Simulation summary

Y2ZrZn3 [P-3m1], (10-10) surface, 4.2 Å film; DFT (PBEsol); surface energy per unit area 1.37 J/m²
Ca<sub>2</sub>Cu<sub>4</sub>Ga<sub>2</sub>La [C2/m, no. 12], neutral Ga vacancy, 27-atom cell, from the pure elements; HSE06 hybrid DFT (remark: doubtful: it includes the strain energy of another functional's geometry); defect formation energy 2.10 eV
F<sub>3</sub>KOTe [P2<sub>1</sub>, no. 4], Sb substitutional on Te, 1 in 4; DFT (PBEsol); net spin magnetic moment per cell 1 μB; largest single-site spin moment (m<sub>max</sub>) 0.159 μB
BaMnO<sub>6</sub>Pt(11-20) slab [P312, no. 149], 10.2 Å film; HISS; calculated bandgap 1.73 eV
Ge<sub>2</sub>Ni<sub>2</sub>Pd(010) slab [Pm, no. 6], 9.2 Å film; BLYP (remark: doubtful: it includes the strain energy of another functional's geometry); surface energy per unit area 0.81 J/m²
Sc3Pd7 [C2/m], (100) surface, 14.1 Å film; r2SCAN+SOC; D(E) averaged from about 0.2 eV below to about 0.2 eV above E<sub>F</sub> 0.374 states/eV per atom
In2Ga2PAs3 [Fmm2], neutral In vacancy, 32-atom cell, from the pure elements; r2SCAN meta-GGA; defect formation energy 3.80 eV
Ca3Cu2Ga9 [Immm], Si substituting for Ga (6-fold site), 5.56% Si; r2SCAN+SOC; D(E) averaged from about 0.4 eV below to about 0.4 eV above E<sub>F</sub> 0.265 states/eV per atom
WMo2Ge3Si3 [Cm], Mn substituting for Mo (next to 6 Ge and 4 Si), 1 in 6; HSE06 hybrid DFT; D(E) averaged from about 0.4 eV below to about 0.4 eV above E<sub>F</sub> 0.144 states/eV per atom; spin polarisation near the Fermi level -31.38 %; net spin magnetic moment per cell 2.928 μB; largest single-site spin moment (m<sub>max</sub>) 3.531 μB
Cd<sub>5</sub>S<sub>3</sub>Te<sub>2</sub> [R3m, no. 160], Cl substitutional on S (site 2 of 3), 1 in 12; DFT (PBEsol) (remark: doubtful); ΔE<sub>sub</sub> 0.30 eV
RuB [P-6m2], Zn substituting for Ru, 5.56% Zn; HSE06 hybrid DFT; D(E) averaged from about 0.4 eV below to about 0.4 eV above E<sub>F</sub> 0.201 states/eV per atom
Nb3WMo8 [Immm], (001) surface, 9.5 Å film; r2SCAN meta-GGA; surface energy per unit area 3.60 J/m²